Computed values

formula; symmetry; system; theory; DOS within ~0.4 eV of EF [states/eV per atom]
Rh3Bi2Se2; C2/m; P substituting for Se, 25% P; PBEsol; 0.484